{"compound": "InGa3S4", "space_group": "Cm", "method": "HSE06+D3(BJ)", "remark": "doubtful: it includes the strain energy of another functional's geometry", "energy of mixing ΔE_mix (reference states: GaS and InS, both in space group P63/mmc) [meV atom⁻¹]": 19.57}